Computed values

formula	space group	case	functional	remark	result	measured
RbPb$_2$PBr$_2$	P$\bar{6}$m2, #187	+2% biaxial strain in (0001), no Poisson relaxation	GW (G0W0@PBE)	-	calculated smallest direct gap 0.518 eV	-
PdAuAgBi	R$\bar{3}$m, #166	at 20 GPa	DFT-PBE	-	volume 17.2 Å³/atom	-
ordered In$_{0.5}$Al$_{0.5}$Sb	P$\bar{4}$m2, #115	-2.25% biaxial strain in (001), no Poisson relaxation	DFT-PBE	without LO-TO splitting	highest zone-center phonon 317 cm-1	-
Sb$_2$GaP$_2$As	P3m1, #156	-	PBE+D3(BJ)	-	density of states within about 0.2 eV of the Fermi level 0.251 states/eV per atom	-
arsenic monoselenide	Fm$\bar{3}$m, #225	-	DFT-PBE	-	density 5.841 g/cm³; mean distance to the nearest neighbour 2.797 Å; lattice constant a 5.593 Å; mean distance from the Se site to its 6 nearest neighbours 2.797 Å	AsSe (monoclinic, P21/c): density 4.811 g/cm³
Pb2SnNbO6	P4/mmm	-	DFT-PBE	-	volume 14.2 Å³/atom	-
Mg$_2$CdZnS$_4$	P4/mmm, #123	-	DFT-r2SCAN	-	calculated band gap 0.00 eV	-
ordered Ge$_{0.25}$Si$_{0.75}$	Fmm2, #42	-1% axial strain in the [001] direction	GFN1-xTB (tight binding)	-	energy relative to the unstrained cell 0.531 meV/atom; uniaxial stress, positive in tension -0.713 GPa	-